r²SCAN50 predicts that Sr4SbTe2Cl (I4/mmm) has a calculated E_gap of 3.79 eV.

PBEsol predicts that β-PbO₂ (+0.75% uniaxial strain along [100]) has an E_strain of 0.132 meV per atom and an applied uniaxial stress (σ > 0 for tension) of 0.413 GPa.